DFT results

Crystal	Space group	System	Theory	Computed lowest direct bandgap [eV]
Rb2Li2PbO4	C2/m	(010) surface, 3.4 Å film	GGA-PBEsol	1.980
ordered Sc0.5Al0.5N	-	film with its surfaces parallel to the (001) planes, about 8 Å thick ({100} on the underlying cubic axes), with Ga for the outermost Sc	HSE12	2.936